Simulation summary

crystal  space group  system  experiment  theory  result
MgSc5Se6  C2/m  -  -  DFT-PBEsol  Debye temperature from elastic constants 353.6 K
ceria (CeO2)  No. 225  (111) face, 9.3 Å film  CeO2 (Fm-3m): mean surface energy 0.86 J/m² (surface enthalpy, hydrated surface, averaged over facets, calorimetry on nanoparticles)  DFT (r2SCAN)  surface energy per unit area 0.9 J m⁻²